Task: estimate the PBE0 result for NaScTi₂O₆ (#148).
Answer: magnetization M 0.00 μ_B/atom